Calculated properties

When the H–vacancy complex (H_i–V_Mg) in cubic magnesia (MgO) (Fm-3m) (charge +1, spin 1, about Cs symmetry, nucleus: Mg with 6 O at 2.00 to 2.23 Å, 4.81 Å from the atom with the most spin) is calculated with r2SCAN on HSE06 geometries (remark: HSE06, which gave the structure, may spread the hole too far), the magnesium-25 quadrupole coupling constant eQV_zz/h is 2.99 MHz and the site spin magnetisation (Voronoi-cell integration) is 0.004 electrons.